Computed values

antipolar orthorhombic (Pbca) HfO2 with Sn on 6.25% of the cation sites, clamped to the polar phase's (111) plane at -2% biaxial strain, in its own lowest orientation, one quasi-random Hf30Sn2O64 cell | r2SCAN (remark: not checked against measurements) | energy relative to the polar orthorhombic Pca2_1 film: -24.2 meV per formula unit
amorphous oxide of In and Zn in the atomic ratio 1:3, Zn atom (bonded to 4 O; 3.06 Å from the defect) at interstitial H (charge -1; as H on metal; nearest metals Zn at 1.6 Å, Zn at 1.7 Å, Zn at 2.8 Å, Zn at 3.1 Å and Zn at 3.2 Å) | LAK on r2SCAN geometries (remark: such values missed their lab check; a learned potential made the glass; usually not the lowest form at this charge; includes a lasting rearrangement of the glass) | zinc-67 quadrupolar coupling C_Q: 25.0 MHz
amorphous mixed oxide of indium, gallium and zinc in the atomic proportions 10:1:1, O atom (bonded to 3 In at 2.08 to 2.24 Å), defect-free, melt-quenched sample 5 | LAK on r2SCAN geometries (remark: such values missed their lab check; a learned potential made the glass) | ¹⁷O C_Q: 5.59 MHz
freestanding (001)-oriented Hf$_{0.5}$Zr$_{0.5}$O$_{2}$ thin film 6 cation layers thick, cut from the ferroelectric orthorhombic Pca2_1 phase, polar axis c, Hf and Zr in alternate planes, 1×2 cell, with 2 × (OH⁻ added on the positive face and H⁺ added on the negative face), doped with 1 La for Hf and 1 F for O per 53 Å² cell, dopants in the middle layers | r2SCAN+rVV10 (remark: not checked against measurements; includes a lasting rearrangement of the host) | avg. effective CN of La: 7.7 | average La bond length: 2.422 Å | average Bader charge of La: 2.17 e | average number of cations bonded to F: 3 | average F bond length: 2.310 Å | average Bader charge of F: -0.80 e
bare rutile TiO$_{2}$(110), ordered monolayer of the thiol C11H24S (R-SH → RS* + H*, R = undecyl, H* on a surface anion) | rev-vdW-DF2 (remark: not checked against measurements; sensitive to the slab's thickness; a small difference, which magnifies errors; at one density or more, protons moved, so the layer isn't quite the equation's product) | incremental reaction energy per added molecule (2.61 → 3.49 nm⁻², negative if exothermic): -1.5 eV
amorphous mixed oxide of indium, gallium and zinc in the atomic proportions 3:2:1, O atom (bonded to 3 In and 1 Ga at 1.94 to 2.31 Å), defect-free, melt-quenched sample 4 | LAK on r2SCAN geometries (remark: such values missed their lab check; a learned potential made the glass; the sign means little, as η is near 1) | ¹⁷O C_Q: -1.45 MHz
amorphous oxide of In and Zn in the atomic ratio 1:5, O atom (neighbours Zn at 1.94 Å (which has 4 O), Zn at 1.99 Å (4 O), Zn at 2.10 Å (5 O), In at 2.15 Å (6 O); 3.1 Å from the defect) at an O vacancy (charge +2; the missing O was bonded to 4 Zn; nearest metals Zn at 2.2 Å, Zn at 2.2 Å, Zn at 2.3 Å, Zn at 2.6 Å and In at 2.9 Å), convolved with a 1 eV broadening function, energies calibrated on the observed peak of ZnO | r2SCAN with a full core hole (remark: such values missed their lab check; a learned potential made the glass) | X-ray absorption onset E$_{onset}$ at the O K edge (0.25 Mb criterion): 531.82 eV | intensity-weighted mean energy of the O K-edge absorption (528–548 eV): 538.56 eV | position of the 1st of 2 absorption peaks at the O K edge: 534.0 eV | O K-edge XAS peak position (peak 2 of 2): 539.6 eV
amorphous InGaZnO$_{4}$ quenched at 270 K/ps, Zn atom (neighbours O at 1.86, 1.88 and 2.00 Å; nearest metal In at 2.82 Å; 4.59 Å from the defect) at an O vacancy holding one H (charge 0; as H on metal; the missing O was bonded to 1 In and 2 Ga; nearest metals Ga at 1.7 Å, Ga at 1.7 Å, Zn at 2.9 Å, In at 3.4 Å and Zn at 3.5 Å) | r2SCAN (remark: not checked against measurements; a learned potential made the glass; the isotropic part lacks core polarization; this form is never the stable one in HSE06) | a$_{iso}$(⁶⁷Zn): 91.0 MHz | ⁶⁷Zn hyperfine coupling A$_{xx}$ (smallest-magnitude principal value): 79.0 MHz | ⁶⁷Zn hyperfine principal value (intermediate in magnitude): 84.0 MHz | largest-magnitude principal value of the ⁶⁷Zn hyperfine tensor: 111 MHz
Na$_{2}$Si$_{2}$O$_{5}$ in non-crystalline form, reaction Si-O + HF → Si-F + H-O of one molecule with one Si-O bond, for cleavage of an individual 1.57 Å Si–O bond chosen for a low-lying transition state, target Si bearing 4 O, departing O shared by 1 Si and 3 Na at 94°, 99° and 127° to that bond | transition-state theory on r2SCAN+rVV10 (remark: not checked against measurements; a learned potential made the glass; other bonds change too; may be several orders of magnitude too high; the search is unsure in glasses with a metal; rough, as the saddle's unstable mode wasn't resolved; the attacked bond doesn't fully break; a higher saddle may lie on the way; no tunnelling or back reaction) | log10 of the rate in s⁻¹, normalized per bond, at the equilibrium gas loading for 1 bar and 25 °C: 11.1
CHCCHCCH* dissociation to CHCCHCC* + H* at the (100) surface of iridium | rev-vdW-DF2 (remark: not checked against measurements) | reaction energy with each species adsorbed separately: 0.27 eV
cubic cobalt monosilicide (P2$_{1}$3), P at an interstitial site, P on the Si site with the host atom pushed off it, p(PH$_{3}$) = p(H$_{2}$) = 1 bar, assuming no compound formation | PBEsol on rescaled r2SCAN geometries (remark: not checked against measurements) | log₁₀ c$_{eq}$ (dissolved P atoms per host atom, T = 100 °C): -71.8 | log₁₀ c$_{eq}$ (dissolved P atoms per host atom, T = 400 °C): -39.5 | log₁₀ c$_{eq}$ (dissolved P atoms per host atom, T = 800 °C): -24.4
hydroxylated α-cristobalite SiO$_{2}$(101) (single silanols, 4.9 OH/nm²), reaction O-SiHCl2* + H2O2 → O-SiHCl(OOH)* + HCl (co-reactant's ligand exchange; following O-H* + SiHCl3 → O-SiHCl2* + HCl; the grafted Si is bonded to one O of the surface), in-plane supercell area of 1.63 nm² | r2SCAN+rVV10 | E$_{HOMO}$ − E$_{vac}$ of the slab after the reaction step with any gaseous product removed: -7.50 eV | lowest unoccupied energy level of the product slab with respect to vacuum, without any gaseous by-product: -1.88 eV | μ$_{after}$ − μ$_{before}$ for the surface in this step (per cell, outward component, without any gaseous product): -0.19 e Å
wurtzite zinc monoxide, Ag–Si complex (Ag$_{Zn}$–Si$_{Zn}$), charge +2, spin 1/2, about C1 symmetry, nucleus: O with 3 Zn at 1.95 to 1.98 Å and 1 Ag at 2.06 Å, 2.06 Å from the atom with the most spin | HSE06 | ¹⁷O principal hyperfine coupling constant (smallest in magnitude): 4.53 MHz | ¹⁷O principal hyperfine coupling constant (middle by magnitude): 4.75 MHz | principal component of A(¹⁷O) with the largest absolute value: -72.6 MHz | core-polarization contribution to the ¹⁷O isotropic hyperfine coupling constant: 22.0 MHz
monoclinic zirconium(IV) oxide, C–Ti complex (C$_{O}$–Ti$_{Zr}$), q = +1, S = 1/2, 3-fold coordinated O site with a mean Zr–O distance of 2.09 Å, approximate C1 symmetry | r2SCAN on HSE06 geometries (remark: this charge is never the stable one) | total spin population on the C atoms: 0.58 electrons | total spin population on the O atoms: 0.25 electrons | total spin population on the Ti atoms: 0.10 electrons | total spin population on the Zr atoms: 0.07 electrons
hydrogenated amorphous silicon carbonitride (SiCN:H) with 21% H (modelled as Si46N32C26H28), reaction Si-H + HBr → Si-Br + H2 of one molecule with one Si-H bond, lowest found in a search over such bonds | r2SCAN on r2SCAN+rVV10 geometries (remark: the same calculation in r2SCAN+rVV10 missed its lab check on reaction energies; the glass is a bond-switching model; this glass's gap and easiest reactions may be those of defects) | E(reacted glass) + E(gas-phase by-product) − E(pristine glass) − E(gas-phase reactant): -0.91 eV
non-polar orthorhombic (Pbcn) Hf0.5Zr0.5O2 with Mg on 6.25% of the cation sites and Ta on 12.5% of the cation sites, stress-free, one quasi-random Hf13Zr13Ta4Mg2O64 cell | r2SCAN+rVV10 (remark: not checked against measurements) | min(a$_{pc}$, b$_{pc}$, c$_{pc}$): 4.909 Å | intermediate pseudocubic lattice parameter: 5.181 Å | maximum pseudocubic lattice parameter: 5.677 Å
amorphous oxide of Ga and Zn in the atomic ratio 1:5, O atom (bonded to 4 Zn; 3.35 Å from the defect) at an O vacancy with one H 2.1 Å away (charge -1; as H on metal; the missing O was bonded to 1 Ga and 2 Zn; the metals nearest to the vacant site are Ga at 1.4 Å, Zn at 1.7 Å, Zn at 1.7 Å, Zn at 2.9 Å and Ga at 3.2 Å) | HSE06 on r2SCAN geometries (remark: such values missed their lab check; a learned potential made the glass; metals trap two of the electrons, and in HSE06 such forms are almost never as stable as charge +1) | ¹⁷O C_Q: -2.78 MHz
wurtzite indium mononitride, La atom occupying an In lattice site, electrically neutral, 1x10^20 defects/cc | PBEsol (partly with r2SCAN force constants) + T-matrix and Boltzmann transport (remark: the same calculation in r2SCAN missed its lab check; the host's gap nearly or wholly closes in this functional) | mean phonon-defect scattering rate τ⁻¹ at a frequency of 0.5 THz: 0.057 ns⁻¹ | mean phonon-defect scattering rate τ⁻¹ at a frequency of 1 THz: 1.0 ns⁻¹ | mean phonon-defect scattering rate τ⁻¹ at a frequency of 1.5 THz: 8.2 ns⁻¹ | mean phonon-defect scattering rate τ⁻¹ at a frequency of 2 THz: 68 ns⁻¹ | mean phonon-defect scattering rate τ⁻¹ at a frequency of 3 THz: 30 ns⁻¹ | mean phonon-defect scattering rate τ⁻¹ at a frequency of 4 THz: 12 ns⁻¹
reaction Ru(hfac)2(CO)2* → Ru(CF3C(O)CC(CF3)O)(hfac)(CO)2* + H* on Ru(0001) precovered with 15.7 Zn per nm², 1.59 nm² cell, hfac: hexafluoroacetylacetonate | optB88-vdW//rev-vdW-DF2 (remark: the same calculation in rev-vdW-DF2 missed its lab check on clean surfaces' barriers; the barrier may be too high, as the path starts above the reactants' lowest state; the clean surface was searched harder than the layer; it binds differently on the clean surface) | transition-state energy relative to that on the clean surface, both referenced to the gas phase: 3.96 eV
cubic gallium monophosphide (F$\bar{4}$3m), Si_Ga substitutional defect at a 30° Shockley partial with P core, Burgers vector 1/6⟨112⟩, line along ⟨110⟩, glide plane (111), core structure: glide set, with its core atoms paired along the line, one defect per 15.4 Å of line | r2SCAN | d$_{NN}$(Si) at the dislocation core, q = -1: 2.21 Å | Löwdin charge on Si at the dislocation core in charge state -1: 0.47 e | separation between the most favourable binding site and the centre of the dislocation core in charge state -1: 3.0 Å | ΔV/V (Voronoi) of its most favorable site in the clean core (q = -1): 1.0 %
sinoite (disilicon dinitride oxide), Cu atom occupying a Si lattice site, defect charge of -3 | r2SCAN (remark: such values missed their lab check; the frozen core may make Si's shifts 10 to 20% too large) | initial-state contribution to the Si 2p XPS binding-energy shift from the pristine crystal, averaged over 2 atoms 2.9 Å from the defect centre: -2.54 eV | initial-state Si 2p core-level binding-energy shift relative to the perfect crystal (single atom 3.0 Å from the defect center, lower value of the 2 inequivalent sites at that distance): -2.61 eV | silicon 2p initial-state chemical shift in binding energy, referenced to the perfect lattice and averaged over the 2 atoms in the higher-valued of 2 distinct sets lying 3.0 Å from the centre of the defect: -2.52 eV | initial-state Si 2p core-level binding-energy shift relative to the perfect crystal (single atom 3.1 Å from the defect center, lower value of the 2 inequivalent sites at that distance): -2.74 eV | initial-state ΔE$_{B}$(Si 2p) w.r.t. perfect crystal (one atom at r = 3.1 Å from defect center, higher-valued of 2 site types at this r): -2.52 eV
amorphous In-Ga-Zn oxide (In:Ga:Zn = 1:2:1), O atom (neighbours Ga at 1.80 Å (which has 4 O), Ga at 1.97 Å (5 O), Zn at 2.03 Å (4 O), Zn at 2.49 Å (5 O); 2.17 Å from the defect) at an O vacancy (charge +2; the missing O was bonded to 2 Ga and 2 Zn; nearest metals Ga at 2.1 Å, Zn at 2.2 Å, Zn at 2.5 Å, Ga at 2.6 Å and Ga at 3.4 Å) | LAK ΔSCF on r2SCAN geometries (remark: not checked against measurements; a learned potential made the glass; without the cell's charged background, about 0.2 eV higher per unit of positive charge) | O 1s binding energy relative to the average for oxygen in the defect-free film: 0.43 eV
amorphous oxide of In and Ga in the atomic ratio 2:1, O atom (bonded to 4 In; 3.90 Å from the defect) at interstitial H (charge +1; as a hydroxyl; nearest metals In at 2.5 Å, In at 2.6 Å, Ga at 2.6 Å, In at 3.0 Å and In at 3.3 Å) | r2SCAN (remark: such values missed their lab check; a learned potential made the glass) | ¹⁷O C_Q: 2.05 MHz | asymmetry η$_{Q}$ of the quadrupole coupling tensor: 0.24
initially bare cubic TaN(100), then modified (added Cl: 5.2 per nm²), recoil ejection of Cl from the surface, individual trajectory of chlorine recoiling perpendicularly outward from the very top of the slab, initial kinetic energy 4.47 eV, 1 Cl–Ta bond to the surface, 0 K, 0.77 nm² cell | r2SCAN molecular dynamics | local magnetic moment in the atomic spheres of the Cl at 10.61 fs: 0.00 μ_B | local magnetic moment in the atomic spheres of the Cl at 23.85 fs: 0.01 μ_B | local magnetic moment in the atomic spheres of the Cl at 40.07 fs: 0.12 μ_B | local magnetic moment in the atomic spheres of the Cl at 59.72 fs: 0.26 μ_B | local magnetic moment in the atomic spheres of the Cl at 82.17 fs: 0.36 μ_B